First-principles data

| Compound | Space group | Functional | Calculated Eg [eV] |
|---|---|---|---|
| Zn2GeSe4 | I-42m | HSE | 2.55 |